DFT results

| Crystal | Symmetry | Theory | Average distance between Pb and its 15 nearest neighbours [Å] |
|---|---|---|---|
| RuSnPb | Ima2 | r²SCAN | 3.292 |